First-principles data

| compound | case | method | remark | result |
|---|---|---|---|---|
| amorphous HfO2 surface with an OH density of 6.7 nm⁻² | reaction O-H* + Hf(NEtMe)4 → O-Hf(NEtMe)3* + HNEtMe (Hf(NEtMe)4 = tetrakis(ethylmethylamido)hafnium) at a full inhibitor layer of butanethiol (bound by BuSH + OH* → C4H9S* + H2O; 3.3 per nm²), less one molecule per cell,, 1.19 nm² cell, gas at 10 Pa | transition-state theory on optB88-vdW//r2SCAN+rVV10 | not checked against measurements; one patch of a glass that a learned potential made; with estimated vibrations | log10 of the site-normalised net rate (s⁻¹) at 150 °C, parallel reactions not considered 4.1; log10 of the site-normalised net rate (s⁻¹) at 250 °C, parallel reactions not considered 4.1; log10 of the site-normalised net rate (s⁻¹) at 350 °C, parallel reactions not considered 3.9 |
| SiCH3 adsorbed on Mo(110) precovered with 12.5 C per nm² | 1.12 nm² cell | r2SCAN+rVV10//rev-vdW-DF2 | the same calculation in rev-vdW-DF2 missed its lab check on clean surfaces; the surface itself rearranges; the layer rearranges into a lower form than its reference; the layer has a lower arrangement that the search missed; may include a further rebuilding of the surface | energy of formation from CH4(g), SiH4(g) and H2(g) -1.83 eV; E_ads − E_ads(clean surface), positive if weaker -0.37 eV |
| zb-GaN supercell whose cation sublattice is 2.08% zinc and whose anion sublattice is 2.08% oxygen | stress-free, one quasi-random Ga47ZnN47O cell | r2SCAN+rVV10 | - | effective number of nearest neighbors of Ga 4.0; mean bond length of gallium atoms 1.943 Å; effective number of nearest neighbors of Zn 3.8; mean bond length of zinc atoms 2.001 Å; effective number of nearest neighbors of N 4.0; mean bond length of nitrogen atoms 1.943 Å |
| zinc-blende Si0.5Ge0.5 | O–H defect pair (O_i–H_i), an ordered alloy, charge -1, Cs symmetry, local vibrational mode: the 4th highest of 8, a bend or wag of H across its bond to Si | DFT-r2SCAN | - | vibrational frequency in the harmonic approximation 787 cm-1; harmonic frequency with the defect's H replaced by D 570 cm-1; harmonic frequency with one ²⁸Si atom 1.60 Å from the defect's H replaced by ³⁰Si 786 cm-1 |